Computed values

hybrid DFT (HSE06) predicts that CuPt-ordered InP0.5As0.5 has a theoretical widest band gap in the vicinity of the Fermi level of 0.926 eV and a theoretical energy gap between occupied and unoccupied states of 0.926 eV. HSEsol gives a neutral In vacancy in InAlPAs [R3m] (28-atom cell) a theoretical widest band gap in the vicinity of the Fermi level of 0.592 eV, a theoretical energy gap between occupied and unoccupied states of 0.000 eV, a net μ_spin per cell of 1 μB and a max. atomic spin moment m_s of 0.108 μB. PBEsol+D3(BJ) predicts that a neutral B vacancy in GaBP2 [R3m] (28-atom cell) has a theoretical widest band gap in the vicinity of the Fermi level of 0.670 eV and a theoretical energy gap between occupied and unoccupied states of 0.000 eV. PBE+D3(BJ) predicts that a neutral S-site vacancy (site 2 of 4) in ordered Hf0.75Zr0.25S2 [P-3m1, #164] (periodic cell with 36 atoms) (remark: doubtful) has a theoretical widest band gap in the vicinity of the Fermi level of 0.693 eV.